Computed values

Compound	Case	Method	Remark	Result
the reaction Ru(CH2CHCH2)2(cod)* → Ru(CH2CHCH2)(CH2CHCH)(cod)* + H* on Ru(0001) precovered with 7.5 NH per nm²	1.59 nm² cell, cod: 1,5-cyclooctadiene	harmonic transition-state theory on RPBE//rev-vdW-DF2	the layer has a lower arrangement that the search missed; any barrier to entering the layer is left out; may be too fast, as any rise to the separated fragments isn't counted	common logarithm of the reaction probability per surface collision from the gas phase at 300 °C, layer blocking not included -17.8
the reaction Cu(hfac)(cod)* → Cu(cyclo[CCH2CH2CHCHCH2CH2CH])(hfac)* + H* on Al-terminated θ-CuAl2(001) precovered with 1.6 CH3CH(CH2)CH3 per nm²	1.83 nm² cell, cod: 1,5-cyclooctadiene, hfac: hexafluoroacetylacetonate	harmonic transition-state theory on RPBE//rev-vdW-DF2	the layer has a lower arrangement that the search missed; the barrier may be too high, as the path starts above the reactants' lowest state; the barrier may be too low, as DFT didn't follow the whole path; may be too fast, as any rise to the separated fragments isn't counted	common logarithm of the reaction probability per surface collision from the gas phase at 300 °C, layer blocking not included -10.9
dissociation of adsorbed HI into adsorbed H and I on the Si-terminated (112) surface of tetragonal MoSi2 precovered with 6.5 I per nm²	slab area 1.24 × 10⁻¹⁴ cm² per cell	harmonic transition-state theory on RPBE//rev-vdW-DF2	the layer has a lower arrangement that the search missed; the surface itself rearranges	common logarithm of the reaction probability per surface collision from the gas phase at 300 °C, layer blocking not included -11.4
reaction Ir(CH2CHCHCH2)(Cp)* → Ir(CH2CHCHCH2)* + (Cp)* on Ir(111) precovered with 1.9 (Cp) per nm²	slab area 1.61 × 10⁻¹⁴ cm² per cell	harmonic transition-state theory on r2SCAN+rVV10//rev-vdW-DF2	the same calculation in rev-vdW-DF2 missed its lab check on clean surfaces' barriers; the layer has a lower arrangement that the search missed; any barrier to entering the layer is left out; DFT didn't follow the whole path; may be too fast, as any rise to the separated fragments isn't counted	common logarithm of the reaction probability per surface collision from the gas phase at 300 °C, layer blocking not included -4.0
SiCl4(ads) → SiCl3(ads) + Cl(ads) on Si-terminated TaSi2(10-12), N(CH3)2-precovered at 3.9 nm⁻²	slab area 1.53 × 10⁻¹⁴ cm² per cell	harmonic transition-state theory on RPBE//rev-vdW-DF2	the barrier may be too low, as DFT didn't follow the whole path; may be too fast, as any rise to the separated fragments isn't counted	common logarithm of the reaction probability per surface collision from the gas phase at 300 °C, layer blocking not included -22.0
splitting of SiHCl3* into SiCl3* and H* on Si-terminated RhSi(011) in the MnP structure type, indexed with b < a < c, precovered by 12.6 Si per square nanometre	slab area 1.58 × 10⁻¹⁴ cm² per cell	harmonic transition-state theory on RPBE//rev-vdW-DF2	the search may have missed a lower arrangement of the layer; may be too fast, as any rise to the separated fragments isn't counted	log10 γ at 300 °C, γ = reaction probability per gas-surface collision -10.3
dissociation of adsorbed NH3 into NH2* and H* on Rh(211) bearing 1.7 hexafluoroacetylacetonate per nm²	1.78 nm² cell, hfac: hexafluoroacetylacetonate	harmonic transition-state theory on rev-vdW-DF2	this method missed its lab check on clean surfaces' barriers; the layer has a lower arrangement that the search missed; the search may have missed a lower arrangement of the layer; any barrier to entering the layer is left out	common logarithm of the reaction probability per surface collision from the gas phase at 300 °C, layer blocking not included 0.0
Si2H6(ads) → SiH3SiH2(ads) + H(ads) on Mo(110) at an I precoverage of 6.2 nm⁻²	slab area 1.12 × 10⁻¹⁴ cm² per cell	harmonic transition-state theory on r2SCAN+rVV10//rev-vdW-DF2	the same calculation in rev-vdW-DF2 missed its lab check on clean surfaces' barriers; any barrier to entering the layer is left out; the saddle is mainly another motion than the bond's breaking; may be too fast, as any rise to the separated fragments isn't counted; a reactant or product has no intact minimum	common logarithm of the reaction probability per surface collision from the gas phase at 300 °C, layer blocking not included -2.1